DFT results

IrNb2B2 (P4/mbm, tetragonal) was studied in DFT (r2SCAN), where its EFG V_zz (Ir) equals -5.84 ×10²¹ V/m² and its asymmetry parameter η of the Ir EFG tensor equals 0.00.
Within DFT (r2SCAN), the 193Ir Mössbauer spectrum of Ir2CuZn3 (Cmmm) is found to have an Ir quadrupole splitting of 0.20 mm/s, an EFG V_zz (Ir) of 1.23 ×10²¹ V/m² and an asymmetry parameter η of the Ir EFG tensor of 0.50.
Fm-3m LaN(100) on Pa-3 PtAs2(100) was studied in r2SCAN+rVV10 with HSE06 band edges, where its valence-band edge of LaN above that of PtAs2 equals -0.56 eV and its conduction-band edge of LaN above that of PtAs2 equals -0.59 eV.
Within r2SCAN+rVV10, IrTe5 (C2/m) is found to have an EFG V_zz (Ir) of 9.64 ×10²¹ V/m², an asymmetry parameter η of the Ir EFG tensor of 0.84, an Ir quadrupolar coupling constant C_Q (absolute value) of 190 MHz and a highest Ir NQR frequency of 106 MHz.
Within r2SCAN with HSE06 band edges, vanadium-site Si in triclinic V2Mg2O7 (2i site at (0.36, 0.29, 0.86), under the growth conditions most favorable for the defect) is found to have a midgap formation energy of 1.18 eV.
Within r2SCAN+rVV10, Ag(111) on K-ended KMgF3(001) (cubic perovskite structure) is found to have an interfacial distance of 3.08 angstrom.
Within DFT (r2SCAN), TiCoSi (Pnma) is found to have a D_sw of 332 meV Å² and a micromagnetic exchange stiffness of 2.9 pJ/m.
Zr3Pt2 (P4/mbm) was studied in DFT (r2SCAN), where its EFG V_zz (Pt) equals 36.9 ×10²¹ V/m² and its asymmetry parameter η of the Pt EFG tensor equals 0.14.
Within DFT (r2SCAN), SnGa2La6 (Immm, orthorhombic) is found to have a universal anisotropy index (5G_V/G_R + K_V/K_R − 6) of 0.50.
Conduction-band electrons in ZrGeTe (P4/nmm, tetragonal) was studied in HSE06 + SOC, where its S at carrier concentration 1e+18 cm⁻³ and T = 600 K equals 0 μV K⁻¹, its S at carrier concentration 1e+19 cm⁻³ and T = 600 K equals 0 μV K⁻¹ and its S at carrier concentration 1e+20 cm⁻³ and T = 600 K equals 1 μV K⁻¹.
Within DFT (r2SCAN), Ba6Ge2N (P21/c, monoclinic) is found to have a magnetization M of 0.00 μ_B/atom.
Electrons in AsTeSe3 (P21/m) was studied in HSE06 + SOC, where its S at carrier concentration 1e+18 cm⁻³ and T = 900 K equals 6 μV K⁻¹ and its S at carrier concentration 1e+19 cm⁻³ and T = 900 K equals 6 μV K⁻¹.
Within r2SCAN + SOC, Pt3NiFe2 (Cmmm, orthorhombic) is found to have an iron orbital moment m_orb for S ∥ c of 0.073 μB, a nickel orbital moment m_orb for S ∥ c of 0.045 μB, an orbital magnetic moment of iron with spins along the a axis of 0.084 μB and an orbital magnetic moment of nickel with spins along the a axis of 0.034 μB.
Within r2SCAN+rVV10 with HSE06 band edges, the BiI3/In2Se3-down vdW heterojunction is found to have a conduction-band edge of BiI3 above that of In2Se3-down of -0.768 eV.
Pd12Mn3Mo (P4/mmm, tetragonal) was studied in r2SCAN + SOC, where its magnetocrystalline anisotropy coefficient equals 0.33 MJ/m³, its magnetocrystalline anisotropy (MCA) equals 0.17 meV per magnetic atom, its anisotropy field equals 1.2 T, its dimensionless magnetic hardness (κ) equals 0.90 and its theoretical (BH)_max equals 102 kJ/m³.
Within r2SCAN+rVV10, C18H14HgN4S2 (P-1, triclinic) is found to have an EFG V_zz (Hg) of -32.4 ×10²¹ V/m², an asymmetry parameter η of the Hg EFG tensor of 0.99, a Hg quadrupolar coupling constant C_Q (absolute value) of 303 MHz and a highest Hg NQR frequency of 174 MHz.